crystal & symmetry & case & functional & result \\
\hline
ordered Ge$_{1.5}$Si$_{1.5}$N$_{4}$ & C2 & uniaxial strain ∥ [001]: -2.4% & DFT-LDA & longest Si bond length in the first coordination shell 1.753 Å; mean ε$_{trans}$ 0.851 % \\
scandium yttrium nitride Sc$_{2}$YN$_{3}$ & P$\bar{3}$m1 & - & GGA-PBEsol & electronic density of states near the Fermi level (within about 0.4 eV) 0.040 states/eV per atom \\